Simulation summary

InPt6Ta (No. 123) was studied in DFT-r2SCAN, where its states at Fermi level with spin-orbit coupling equals 0.14 per eV per atom.
Within r2SCAN+U, TaMnMgO6 (No. 102) is found to have a states at Fermi level with spin-orbit coupling of 0.33 per eV per atom.
Within DFT-r2SCAN, Am4S7 (No. 111) is found to have a states at Fermi level with spin-orbit coupling of 1.02 per eV per atom.
Within DFT-r2SCAN, SnZn2Y2 (No. 127) is found to have a states at Fermi level with spin-orbit coupling of 0.31 per eV per atom.
Within DFT-r2SCAN, Rb2AgHgF6 (Fm-3m) is found to have a states at Fermi level with spin-orbit coupling of 0.23 per eV per atom.
Within DFT-r2SCAN, Na2Tl (C2221) is found to have a states at Fermi level with spin-orbit coupling of 0.16 per eV per atom.
Within DFT-r2SCAN, Sn2Au4Sb (No. 11) is found to have a states at Fermi level with spin-orbit coupling of 0.43 per eV per atom.
Within DFT-r2SCAN, Ir3SrBa4O12 (No. 12) is found to have a states at Fermi level with spin-orbit coupling of 0.45 per eV per atom.
Au4AgMg2La (No. 166) was studied in DFT-r2SCAN, where its states at Fermi level with spin-orbit coupling equals 0.38 per eV per atom.
TbIr2Si2 (P4/nmm) was studied in DFT-r2SCAN, where its states at Fermi level with spin-orbit coupling equals 0.44 per eV per atom.
Within r2SCAN+rVV10, TaCo2S3 (No. 11) is found to have a states at Fermi level with spin-orbit coupling of 0.03 per eV per atom and a cohesive energy with spin-orbit coupling of 5.12 eV/atom.
Within DFT-r2SCAN, Zn4Pt5Zr (No. 123) is found to have a states at Fermi level with spin-orbit coupling of 0.41 per eV per atom and a cohesive energy with spin-orbit coupling of 4.39 eV/atom.